Computed values

The (001) facet of W2MoSi6 in No. 12 (4.5 Å film) was studied in r2SCAN, where its DOS near EF (about ±0.2 eV) equals 0.507 states/eV per atom. The (001) facet of Na2Be2O3 in No. 14 (4.9 Å film) was studied in PBEsol, where its conduction band minimum below the vacuum level equals 1.75 eV. Sn incorporated on the Sb sublattice (site 2 of 2) in a sheet of ordered Sb2S1.5Te1.5 (1 in 8) was studied in SCAN (remark: doubtful: it includes the strain energy of another functional's geometry), where its substitutional energy equals -0.05 eV. Within PBEsol, the (11-20) surface of InScNP in R3m (5.6 Å film) is found to have a conduction band minimum below the vacuum level of 3.88 eV. Within HSE06@PBE, a 2D form of ordered Sn0.5Ge0.5Sb2Se4 in No. 8 (1 layer) (remark: doubtful: the step to a band edge, which was taken from another method's bands, may not hold here) is found to have a calculated direct band gap of 0.484 eV. Within PBEsol, the (100) facet of α-diplatinum silicide (3.9 Å film) is found to have a specific surface energy of 1.80 J m⁻². SnHfGeSiO8 in No. 6 was studied in MACE-MPA-0+D3(BJ) (machine-learned potential), where its Debye temperature (elastic) equals 614.8 K. Within HSE06@PBE, the (100) facet of CdHgZnTe3 in No. 44 (6.7 Å film) is found to have a conduction band minimum below the vacuum level of 3.66 eV.